DFT results

r²SCAN run on Al5C3O (P6_3mc) finished: formation energy = -0.52 eV/atom
r2SCAN+rVV10 run on In3ZnAsS4 (P1) finished: bulk modulus = 36 GPa
r2SCAN+U run on CrMg2Na4SiO8 (P1) finished: shear modulus = 33 GPa, Young's modulus = 86 GPa
r2SCAN+U run on RbCuO (I4/mmm), temperature: 300 finished: lattice thermal conductivity along c at 300 K by the Boltzmann equation in r2SCAN+U = 2.06 W/(m K)
r²SCAN run on (11-20) Cr3C2N surface (P-62m), non-spin-polarized finished: surface energy = 3.23 J/m2
r²SCAN run on VNb2AlLi2O10 (I4/m) finished: formation energy = -2.71 eV/atom
r²SCAN run on ordered Be2Ge0.5Si0.5Se2 (R3m) finished: net magnetic moment = 0.00 μB/atom
HSE06 run on In4S3 (C2/m) finished: calculated least direct gap = 1.21 eV
r2SCAN+rVV10 run on nitrosonium hexafluoroarsenate ((NO)(AsF6)) (Pa-3) finished: formation energy = -1.80 eV/atom
r2SCAN+rVV10 run on Mg4HgTe5 (P63mc) finished: calculated least direct gap = 1.17 eV
r²SCAN run on (331) Ti2In2O7 surface (Fd-3m) (remark: perhaps lowered by a distortion) finished: surface energy = 1.03 J/m2
r2SCAN+U run on lead nickel vanadate (PbNi2V2O8) (I4_1cd) finished: formation energy = -1.95 eV/atom